We ran r2SCAN meta-GGA on orthorhombic SrScInO4 (Pmc2_1) and found that its Fröhlich coupling α of the electrons is 1.66, its binding of the electrons' large polaron is 119.9 meV, its mass of the electrons' large polaron is 0.602 mₑ, its Fröhlich coupling α of the holes is 6.33, its mean energy of the longitudinal polar phonons is 71 meV and its electronic permittivity behind the polarons is 4.16.